B<sub>2</sub>Lu<sub>4</sub>O<sub>9</sub> in P2<sub>1</sub>/c, no. 14 by PBE0 -> calculated minimum direct energy gap 7.33 eV, mass density 8.43 g cm⁻³, decomposition energy (negative if stable) 30 meV/atom
MnO<sub>2</sub>Sn in Cc, no. 9 by r²SCAN+U -> largest atom-resolved magnetic moment 3.96 μ_B, net magnetization 0.00 T, lowest energy among non-FM spin configurations, referenced to FM -55 meV per magnetic atom
As<sub>2</sub>Fe<sub>3</sub>O<sub>11</sub>Tl<sub>3</sub> in C2, no. 5 by DFT (r2SCAN) -> formation energy -1.36 eV/atom
RbFeF3 in Cmmm by r²SCAN+U -> average volume per atom 14.5 Å3/atom
AlFeU in P-62m, no. 189 by DFT (r2SCAN) -> net magnetic moment μ 0.22 μ_B/atom
R8 silicon by DFT (PBE) -> formation energy 0.16 eV/atom
CsInTe<sub>2</sub> in I4/mcm, no. 140 by hybrid DFT (HSE06) -> calculated minimum direct energy gap 2.49 eV, mass density 5.10 g cm⁻³
BiZr in Cmcm, no. 63 by DFT (PBE) -> formation energy -0.39 eV/atom